First-principles data

a C vacancy near the interface of Al2O3 on 4H-SiC(0001), 1.4 Å into the 4H-SiC from interface 1, the Si face, (0001), of 4H-SiC against Al2O3, at a site bonded to 4 Si by TASK (remark: one site in one model; the defect moves or rebonds away from this site; the same calculation in HSE06 missed its lab check) => +2/0 CTL referenced to the 4H-SiC VBM 1.51 eV